Simulation summary

BaSrSe2O8 (R-3) / MACE-MPA-0+D3(BJ) (machine-learned potential) / lowest ω_opt(Γ) (< 0 if imaginary) 54.10 cm^-1